DFT results

Within r2SCAN, titanium substituting for aluminum in A15 AlV₃ (1 of 8 replaced) (remark: doubtful) is found to have a net spin moment of the cell of 11.73 μB.
The (112̄0) face of Al₂CuNi₂ in R3m (d_slab = 6.7 Å) was studied in HSE03, where its computed band gap equals 0.00 eV.